Computed values

alpha-Hf2O9P2 | a photodiode's simulation (drift-diffusion, with HSE06's gap and AMSET on r2SCAN's bands) (remark: for evenly absorbed light, since the calculation absorbs none) | PD bandwidth 0.54 GHz | saturation current density J_sat 172.3 A/cm²